Calculated properties

1. AgRh(CO3)2 in No. 167: r²SCAN+D4 formation energy -1.13 eV atom⁻¹
2. CaPd2Ga in No. 225: r²SCAN formation energy -0.61 eV atom⁻¹
3. PdInSn in No. 62: r²SCAN formation energy -0.43 eV atom⁻¹
4. cubic double perovskite Cs2NaBiF6: HSE06 formation energy -2.71 eV atom⁻¹
5. Li2B2S5 in Cmcm: r²SCAN formation energy -0.82 eV atom⁻¹
6. NaGa2AlF6 in Fm-3m: r²SCAN formation energy -2.77 eV atom⁻¹
7. SbOCl in No. 11: r²SCAN+D4 formation energy -1.29 eV atom⁻¹; vs measured: SbOCl (P21/c): formation enthalpy -374 kJ/mol, or -1.29 eV/atom (298.15 K)
8. LaAsO in No. 11: r²SCAN+rVV10 formation energy -2.55 eV atom⁻¹
9. Li3Sc(BO3)2 in No. 14: r²SCAN formation energy -2.79 eV atom⁻¹
10. Cs2SbO2(AsO4) in P21/m: r²SCAN formation energy -1.76 eV atom⁻¹
11. KBi3O6 in No. 146: r²SCAN formation energy -1.27 eV atom⁻¹
12. Ni3PbBiS2 in R-3m: r²SCAN formation energy -0.33 eV atom⁻¹
13. SrThN2 in No. 166: r²SCAN+rVV10 formation energy -1.59 eV atom⁻¹
14. LuZn3Ga in No. 107, treated as non-magnetic: r²SCAN formation energy -0.38 eV atom⁻¹
15. SnBrF in No. 39: r²SCAN+rVV10 formation energy -1.64 eV atom⁻¹
16. BaPtBi in No. 198: r²SCAN+rVV10 formation energy -0.81 eV atom⁻¹
17. CaMgTi2O6 in No. 146: PBE0 formation energy -3.16 eV atom⁻¹
18. Cs5LaTe8 in No. 82: r²SCAN+rVV10 formation energy -1.11 eV atom⁻¹
19. MnF4 in P4332: r²SCAN+U formation energy -2.42 eV atom⁻¹; vs measured: MnF4 (phase not stated): formation enthalpy -1108 kJ/mol, or -2.297 eV/atom (298 K)
20. SnF2 in No. 60: r²SCAN formation energy -2.41 eV atom⁻¹; vs measured: SnF2 (C2/c): formation enthalpy -648.5 kJ/mol, or -2.24 eV/atom (298.15 K)
21. Ga2SnSiS6 in No. 1: r²SCAN+rVV10 formation energy -0.72 eV atom⁻¹
22. CaZn2AsP in No. 10: r²SCAN formation energy -0.82 eV atom⁻¹
23. LiNi2Al in No. 225: PBEsol formation energy -0.37 eV atom⁻¹
24. PaCoRuSi2 in No. 119: r²SCAN formation energy -0.77 eV atom⁻¹
25. Nb6GeAs in Pm-3: r²SCAN formation energy -0.39 eV atom⁻¹
26. CaAuIn2 in No. 63: r²SCAN formation energy -0.64 eV atom⁻¹
27. Cr3Si-type Zr3Pb: r²SCAN formation energy -0.24 eV atom⁻¹
28. ScAg2In in Fm-3m: r²SCAN+rVV10 formation energy -0.35 eV atom⁻¹
29. PbTaSe2 in No. 187: r²SCAN formation energy -0.77 eV atom⁻¹
30. ZrPdSi in No. 62: r²SCAN formation energy -1.04 eV atom⁻¹
31. LaSbS3 in Pnma: r²SCAN formation energy -1.38 eV atom⁻¹
32. Ca2RuH6 in Fm-3m: r²SCAN formation energy -0.71 eV atom⁻¹